{"compound": "rhombohedral In6O12Re", "space_group": "#148", "method": "HISS", "computed energy separation between the highest filled and lowest empty states [eV]": 2.085, "maximum spin magnetic moment on a single atom [μB]": 0.572}
{"compound": "Se6Sn2Zr", "system": "antimony substituting for selenium (Sb_Se) in a sheet, 1 in 24", "method": "DFT-HSE06", "computed energy separation between the highest filled and lowest empty states [eV]": 0.000}
{"compound": "cubic Au4SnSr", "space_group": "#216", "method": "SG4", "computed energy separation between the highest filled and lowest empty states [eV]": 0.000}
{"compound": "orthorhombic AlN4Sc2Y", "space_group": "#65", "system": "selenium substituting for nitrogen (Se_N) (next to 1 Al, 4 Sc and 1 Y), 1 in 16", "method": "DFT (LDA)", "computed energy separation between the highest filled and lowest empty states [eV]": 0.000}
{"compound": "rock-salt SnSe", "space_group": "Fm-3m", "system": "C substituting for Se, 1 in 27", "method": "rev-vdW-DF2", "computed energy separation between the highest filled and lowest empty states [eV]": 0.000}
{"compound": "rhombohedral Pb4S5Sn", "space_group": "#166", "system": "gallium substituting for lead (Ga_Pb) (site 3 of 4), 25% Ga", "method": "DFT-PBEsol", "computed energy separation between the highest filled and lowest empty states [eV]": 0.000}
{"compound": "monoclinic Al2GaIn4N7", "space_group": "#8", "system": "mercury substituting for indium (Hg_In) (site 1 of 4), 1 in 8", "method": "DD-RSH-CAM", "computed energy separation between the highest filled and lowest empty states [eV]": 0.000}
{"compound": "monoclinic Al4As4In3Sb3", "space_group": "#8", "method": "MS0", "computed energy separation between the highest filled and lowest empty states [eV]": 0.018}
{"compound": "monoclinic iron(III) oxide bromide", "space_group": "#13", "system": "neutral oxygen vacancy defect (v_O), 24-atom cell", "method": "DFT-HSE06", "computed energy separation between the highest filled and lowest empty states [eV]": 1.098, "cell spin magnetic moment [μB]": 0.000, "maximum spin magnetic moment on a single atom [μB]": 4.040}
{"compound": "Ni5AsTe2", "system": "sheet", "method": "DFT-HSE06", "computed energy separation between the highest filled and lowest empty states [eV]": 0.000}
{"compound": "alpha-copper(I) gallium oxide", "system": "palladium substituting for copper (Pd_Cu), 14.3% Pd", "method": "PBE0", "computed energy separation between the highest filled and lowest empty states [eV]": 1.654, "cell spin magnetic moment [μB]": 1, "maximum spin magnetic moment on a single atom [μB]": 0.466}
{"compound": "L12 Pd3Sn", "system": "iron substituting for palladium (Fe_Pd), 1 in 24", "method": "rSCAN", "remark": "doubtful: the moment doesn't fit the electron count, so bands are partly filled on this k-mesh", "computed energy separation between the highest filled and lowest empty states [eV]": 0.000}